Simulation summary

[HSE06] ScInSi2O7 (Imma) (remark: doubtful: it includes the strain energy of another functional's geometry): energy relative to the composition-weighted average of In2Si2O7 and Sc2Si2O7 in their Fd-3m forms = 9.503 meV/atom
[SevenNet-0 (machine-learned potential)] Sc3InSi4O14 (R-3m) (remark: doubtful: the cell and its end members may not have kept one structure): energy relative to the composition-weighted average of In2Si2O7 and Sc2Si2O7 in their Fd-3m forms = 4.167 meV/atom